Task: estimate the r2SCAN result for arsenopyrite-type RuSbS.
Answer: mean distance from the Ru site to its 3 nearest neighbours 2.358 Å

Task: estimate the r2SCAN result for Ru2Ti2CN (space group Pm).
Answer: mean distance from the Ru site to its 3 nearest neighbours 2.048 Å